Simulation summary

We ran PBEsol on r²SCAN geometries on interstitial Nb (Nb_i) diffusion in ZrB2 (zirconium diboride) (#191) (remark: not checked against measurements; may not be converged with the cell's size) and found that its solution energy at the highest saddle point, relative to bulk Nb is 14.63 eV. We ran RPBE on r²SCAN geometries on interstitial Cr (Cr_i) diffusion in HfB2 (hafnium diboride) (#191) (remark: not checked against measurements; may not be converged with the cell's size) and found that its solution energy at the highest saddle point, relative to bulk Cr is 11.35 eV. We ran RPBE on r²SCAN geometries on Li migration by the interstitial mechanism in Ta (P42/mnm) (remark: not checked against measurements) and found that its solution energy at the highest saddle point, relative to bulk Li is 3.72 eV. We ran optB86b-vdW on r²SCAN geometries on interstitial Rh (Rh_i) diffusion in Hf (hafnium) (#194) (remark: not checked against measurements) and found that its solution energy at the highest saddle point, relative to bulk Rh is 1.35 eV.